Simulation summary

a-HfO2 with a surface OH coverage of 6.7 per nm², reaction C5HF6O2* + H* → Hhfac at a full inhibitor layer of hexafluoroacetylacetone (enol) (bound by Hhfac + OH* → C5HO2F6* + H2O; 2.5 per nm²), A = 1.19 nm² per cell / transition-state theory on optB88-vdW//r²SCAN+rVV10 (remark: r2SCAN+rVV10 missed its lab check on layers' densities and losses; one patch of a glass that a learned potential made) / log10(net TOF / s⁻¹) at 150 °C, without competing reactions -8.2 / log10(net TOF / s⁻¹) at 250 °C, without competing reactions -3.0 / log10(net TOF / s⁻¹) at 350 °C, without competing reactions 0.2 / log10(net TOF / s⁻¹) at 450 °C, without competing reactions 2.2
disordered RuO2 layer on Ru(0001), with 3.8 OH per nm² (a model of ruthenium's native oxide), reaction Ru(tmm)(CO)3 → Ru(tmm)(CO)2* + CO (Ru(tmm)(CO)3 = tricarbonyl(trimethylenemethane)ruthenium) at a full inhibitor layer of butanethiol (bound by BuSH + OH* → C4H9S* + H2O; 3.8 per nm²), 1.57 nm² cell, gas at 10 Pa / transition-state theory on r²SCAN+rVV10 (remark: not checked against measurements; a higher saddle may lie on the way; from a constrained structure, not a true saddle; one patch of a glass that a learned potential made; other bonds change too; the true top may be higher; with estimated vibrations) / log10(net TOF / s⁻¹) at 150 °C, without competing reactions -34.1 / log10(net TOF / s⁻¹) at 250 °C, without competing reactions -27.8 / log10(net TOF / s⁻¹) at 350 °C, without competing reactions -23.5
model SiOCH: methylated a-SiO2, 2.8 Si-CH3 nm⁻², 1.4 OH nm⁻², reaction O-[C3H9Si]* + Ru(EtCp)(NC4H4) → O-Ru(NC4H4)* + [C3H9Si]EtCp (Ru(EtCp)(NC4H4) = (ethylcyclopentadienyl)(pyrrolyl)ruthenium) at a full inhibitor layer of (dimethylamino)trimethylsilane (bound by SiMe3(NMe2) + H* → SiC3H9* + C2H7N; 0.7 per nm²), 1.45 nm² surface unit cell, gas-phase pressure of 10 Pa / transition-state theory on ωB97M-V//r²SCAN+rVV10 (remark: not checked against measurements; a higher saddle may lie on the way; from a constrained structure, not a true saddle; one patch of a glass that a learned potential made; the slab may have a lower form; with estimated vibrations) / log10(net TOF / s⁻¹) at 150 °C, without competing reactions -50.2 / log10(net TOF / s⁻¹) at 250 °C, without competing reactions -41.1 / log10(net TOF / s⁻¹) at 350 °C, without competing reactions -34.8
clean W(110) surface, reaction [C5H14NSi]* + MoCp2H2 → H* + [C5H14NSi]MoH(C5H5)2* (MoCp2H2 = bis(cyclopentadienyl)dihydridomolybdenum) at a full inhibitor layer of (dimethylamino)trimethylsilane (bound by SiMe3(NMe2) → SiC5H14N* + ½ H2; 2.0 per nm²), 1.48 nm² surface unit cell, gas-phase pressure of 10 Pa / transition-state theory on r²SCAN+rVV10 (remark: not checked against measurements; a structure isn't fully relaxed; from a constrained structure, not a true saddle; the final products' energy is unknown; with estimated vibrations) / log10(net TOF / s⁻¹) at 150 °C, without competing reactions -43.8 / log10(net TOF / s⁻¹) at 250 °C, without competing reactions -35.6 / log10(net TOF / s⁻¹) at 350 °C, without competing reactions -30.1
amorphous MoO3 slab with a surface OH density of 4.1 per nm², modeling the native oxide on molybdenum, reaction Ru(tmm)(CO)3 → Ru(tmm)(CO)2* + CO (Ru(tmm)(CO)3 = tricarbonyl(trimethylenemethane)ruthenium), 1.46 nm² surface unit cell, gas-phase pressure of 10 Pa / transition-state theory on rev-vdW-DF2//r²SCAN+rVV10 (remark: this method missed its lab check on sticking probabilities; a lower path may exist; its electronic state is in doubt; may be too low, as electrons probably enter the slab's coarsely sampled conduction band; one patch of a glass that a learned potential made; with estimated vibrations) / log10(net TOF / s⁻¹) at 150 °C, without competing reactions -15.1 / log10(net TOF / s⁻¹) at 250 °C, without competing reactions -12.3 / log10(net TOF / s⁻¹) at 350 °C, without competing reactions -10.3 / log10(net TOF / s⁻¹) at 450 °C, without competing reactions -8.9
amorphous WO3 with 4.1 × 10¹⁴ OH/cm² (model of W native oxide), reaction EtOH → OEt* + H* (by O-H scission; EtOH = ethanol), 1.46 nm² surface unit cell, gas-phase pressure of 10 Pa / transition-state theory on HSE06-D3(BJ)//r²SCAN+rVV10 (remark: r2SCAN+rVV10 missed its lab check on sticking probabilities; one patch of a glass that a learned potential made; the product can fall back, so it assumes a further step that takes 1 s; with estimated vibrations) / log10(net TOF / s⁻¹) at 150 °C, without competing reactions -6.2 / log10(net TOF / s⁻¹) at 250 °C, without competing reactions -7.6 / log10(net TOF / s⁻¹) at 350 °C, without competing reactions -8.5 / log10(net TOF / s⁻¹) at 450 °C, without competing reactions -9.2
(0001)-oriented 4H-SiC whose topmost Si atoms each carry one chemisorbed H, reaction Si-H* + SiMe3(NMe2) → Si-NMe2* + SiHMe3 (SiMe3(NMe2) = (dimethylamino)trimethylsilane), 0.98 nm² surface unit cell, gas-phase pressure of 10 Pa / transition-state theory on ωB97M-V//r²SCAN+rVV10 (remark: r2SCAN+rVV10 missed its lab check on sticking probabilities; on the hexagonally stacked one of this polytype's two terraces; with estimated vibrations) / log10(net TOF / s⁻¹) at 150 °C, without competing reactions -38.2 / log10(net TOF / s⁻¹) at 250 °C, without competing reactions -31.4 / log10(net TOF / s⁻¹) at 350 °C, without competing reactions -26.7 / log10(net TOF / s⁻¹) at 450 °C, without competing reactions -23.4
a-Al2O3 with a surface OH coverage of 7.2 per nm², reaction [C5H7O2]* + HfCl4 → Cl* + [C5H7O2]HfCl3* at a full inhibitor layer of acetylacetone (enol) (bound by Hacac + OH* → C5H7O2* + H2O; 3.6 per nm²), 1.11 nm² surface unit cell, gas-phase pressure of 10 Pa / transition-state theory on r²SCAN+rVV10 (remark: not checked against measurements; a product has no bond to the surface, and might desorb; an unconfirmed saddle; one patch of a glass that a learned potential made; the slab has a lower form; with estimated vibrations) / log10(net TOF / s⁻¹) at 150 °C, without competing reactions -3.5 / log10(net TOF / s⁻¹) at 250 °C, without competing reactions -0.4 / log10(net TOF / s⁻¹) at 350 °C, without competing reactions 0.9
amorphous Si2N2O with 1.7 NH2, 3.4 OH and 3.4 NH per nm², reaction N-H* + SiMe3(NMe2) → N-SiMe3* + HNMe2 (SiMe3(NMe2) = (dimethylamino)trimethylsilane), 1.18 nm² cell, gas at 10 Pa / transition-state theory on rev-vdW-DF2//r²SCAN+rVV10 (remark: this method missed its lab check on sticking probabilities; its edge-sharing tetrahedra may be unusually reactive; one patch of a glass that a learned potential made; the slab has a lower form; with estimated vibrations) / log10(net TOF / s⁻¹) at 150 °C, without competing reactions -9.3 / log10(net TOF / s⁻¹) at 250 °C, without competing reactions -8.0 / log10(net TOF / s⁻¹) at 350 °C, without competing reactions -7.1 / log10(net TOF / s⁻¹) at 450 °C, without competing reactions -6.5
bare Ru(0001), reaction SiH(NMe2)3 → Si(NMe2)3* + H* (SiH(NMe2)3 = tris(dimethylamino)silane) at a full inhibitor layer of (dimethylamino)trimethylsilane (bound by SiMe3(NMe2) → SiC5H14N* + ½ H2; 1.9 per nm²), less one molecule per cell,, 1.57 nm² cell, gas at 10 Pa / transition-state theory on optB88-vdW//r²SCAN+rVV10 (remark: not checked against measurements; assumes that the H is carried off; with estimated vibrations) / log10(net TOF / s⁻¹) at 150 °C, without competing reactions 4.3 / log10(net TOF / s⁻¹) at 250 °C, without competing reactions 4.3 / log10(net TOF / s⁻¹) at 350 °C, without competing reactions 4.2
amorphous Si3N4 with 4.3 NH2 and 4.3 NH per nm², carrying the product of N-H* + RuCp2 → N-Ru(C5H5)* + CpH, reaction Ru(C5H5)* + H2 → RuH* + CpH, 1.16 nm² surface unit cell, gas-phase pressure of 10 Pa / transition-state theory on ωB97M-V//r²SCAN+rVV10 (remark: not checked against measurements; from a constrained structure, not a true saddle; its edge-sharing tetrahedra may be unusually reactive; one patch of a glass that a learned potential made; the reference surface relaxed to a lower form; the slab has a lower form; the surface rearranged as it relaxed; with estimated vibrations) / log10(net TOF / s⁻¹) at 150 °C, without competing reactions -26.4 / log10(net TOF / s⁻¹) at 250 °C, without competing reactions -20.1 / log10(net TOF / s⁻¹) at 350 °C, without competing reactions -15.8 / log10(net TOF / s⁻¹) at 450 °C, without competing reactions -12.7
bare TiN(100), reaction C2H3O2* + H2O → AcOH + OH* at a full inhibitor layer of acetic acid (bound by AcOH → C2H3O2* + ½ H2; 5.6 per nm²), 1.78 nm² cell, gas at 10 Pa / transition-state theory on rev-vdW-DF2//r²SCAN+rVV10 (remark: r2SCAN+rVV10 missed its lab check on layers' densities and losses; a higher saddle may lie on the way; the saddle may be that of another motion; the top comes before the co-reactant splits) / log10(net TOF / s⁻¹) at 150 °C, without competing reactions -10.4 / log10(net TOF / s⁻¹) at 250 °C, without competing reactions -7.3 / log10(net TOF / s⁻¹) at 350 °C, without competing reactions -5.3 / log10(net TOF / s⁻¹) at 450 °C, without competing reactions -4.1